According to r2SCAN on r2SCAN+rVV10 geometries, a surface Mo atom (bonded to 10 Mo, and to Cl and Sn of the adsorbate; 0.1 Å above the adsorbate-free surface's top heavy atom; one of 3 alike) beside reacted SnCl4 (split into Sn (on Mo) and 4 × Cl (on Mo)) on bare Mo(110) (coverage 0.89 per nm²) (remark: other products may be lower) has a net Bader charge of the molybdenum atom in the ground state of 0.18 e, a Q_Bader of Mo (final state, incl. core-hole charge) of -0.27 e and a spread of the Mo 3d5/2 initial-state shifts across like atoms (highest minus lowest) of 0.08 eV.